Calculated properties

compound	symmetry	system	method	result	experiment
tetragonal Fr2AsOF5	I4mm	at 4.5 GPa	HSE06	calculated minimum direct band gap 5.374 eV; directionally averaged hole effective mass (harmonic mean) 1.710 m₀	-
fcc platinum	-	-	vdW-DF-cx	electronic density of states near the Fermi level (within about 0.2 eV) 1.823 states/eV per atom; average band velocity magnitude at EF 4.288 10⁵ m/s; polycrystalline shear modulus in the Voigt-Reuss-Hill approximation 63.67 GPa; modulus of elasticity (Hill average) 177.7 GPa; elastic tensor component C11 348.9 GPa; elastic tensor component C12 250.2 GPa	shear modulus 59.7 GPa, Young's modulus 172 GPa (fcc), C11 347 GPa (fcc), C12 251 GPa (cubic, single crystal, 298 K)
tetragonal Y4CuZn	P4/mmm	-	vdW-DF-C09	E_form -0.16 eV atom⁻¹	-
Sc3NiCu2Al3	P-62m	-	AM05	atomic volume 16.0 Å³ per atom	-
trigonal TaSn4S6Se4	P3m1	-	rVV10	compression modulus 37 GPa	-
orthorhombic HgSnS	Cmcm	at 1.5 GPa	r2SCAN+rVV10	atomic volume 25.1 Å³ per atom	-
RbZnInCl6	P312	-	SevenNet-0 (machine-learned potential)	atomic volume 30.8 Å³ per atom	-
monoclinic TaIr5	C2/m	-	BLYP	electronic density of states near the Fermi level (within about 0.2 eV) 0.950 states/eV per atom	-